1. CaPd3Ti4O12(310) slab in Im-3, outermost layer 2 Pd (out of Pd2Ti2), subsurface 3 O, from the bulk band edges: HSE06 electron affinity 4.11 eV
2. β-lead(II) oxide(201) slab, outermost layer Pb, subsurface half a plane of O and Pb, from the bulk band edges: HSE06 electron affinity 2.55 eV
3. Nb2W3Mo2(10-17) slab in R-3m, outermost layer Nb2W3Mo2, subsurface Nb2W3Mo2: r2SCAN outer atoms move out from slab middle (Nb) 0.04 Å, outer atoms move out from slab middle (W) -0.12 Å, outer atoms move out from slab middle (Mo) -0.07 Å
4. YAlGeO5(201) slab in Pbam, outermost layer O, subsurface O, from the bulk band edges: r2SCAN electron affinity 2.20 eV
5. tetraindium triselenide (In4Se3) in Pnnm, neutral v_In defect, site 4g at 0.1 0.43 0, In-rich: r²SCAN+rVV10 formation energy 0.66 eV
6. AgBiS2 in R-3m, Sr on Ag's site, in the growth that favours it most: r²SCAN with HSE06 band edges (remark: further charges may be stable) formation energy with Fermi level in mid gap 0.45 eV
7. VRuAs in F-43m, C_As defect, in the growth that favours it most: r²SCAN with HSE06 band edges (remark: further charges may be stable) formation energy with Fermi level at valence band top (charge +1) 4.32 eV, formation energy with Fermi level at valence band top (charge 0) 4.74 eV, formation energy with Fermi level at valence band top (charge -1) 5.15 eV
8. CoPt3 in Pm-3m, (111) surface, ending in CoPt3 over CoPt3: r2SCAN moment within spheres of topmost atoms (Co) 2.30 μB, moment within spheres of topmost atoms (Pt) 0.25 μB